First-principles data

crystal, space group, functional, result, measured
GaF3, R-3c, an optimally tuned hybrid with spin-orbit coupling, calculated E_g 10.89 eV, band gap 9.6 eV (rhombohedral)
strontium copper zirconium selenide (Sr2Cu2ZrSe5), C2/m, r²SCAN+rVV10, atomic volume 23.0 Å³ per atom, -